Simulation summary

Crystal, Symmetry, Functional, Binding energy of a hydrogen-like donor [meV], Orbital radius of a hydrogen-like donor [Å], Static permittivity that screens a point charge
Ba3Si6O12N2, #147, r2SCAN meta-GGA, 124.16, 6.5, 9.7
zirconium tin oxide (ZrSn3O8), #3, DFT (PBEsol), 20.21, 22.3, 15.9
sodium yttrium indium oxide (Na4Y3InO8), #5, r2SCAN meta-GGA, 45.12, 11.2, 14.1
Sr3GeO5, P4/ncc, r2SCAN meta-GGA, 51.06, 11.0, 12.9
beta-gallium oxyhydroxide, -, r2SCAN meta-GGA, 36.34, 16.2, 12.1
sodium magnesium hydride (NaMgH3), #167, r2SCAN meta-GGA, 39.99, 12.5, 14.7
potassium sodium lutetium oxide (K4Na5Lu9O18), #157, r2SCAN meta-GGA, 43.26, 12.0, 13.8
cubic perovskite cesium calcium hydride, -, r2SCAN meta-GGA, 124.43, 7.0, 8.3